With HSE12+SOC, we obtain for the (11-20) surface plane of ordered GeS0.4Se0.4Te0.2 (R3m) (d_slab = 7.8 Å) (remark: doubtful: it includes the strain energy of another functional's geometry) a surface energy σ of 0.14 J m⁻².

Calculations on the (101) surface plane of AgHfGe2 (P4/nmm) (d_slab = 3.6 Å) with DFT-HSE06 (remark: doubtful: it includes the strain energy of another functional's geometry) yield a surface energy σ of 1.43 J m⁻².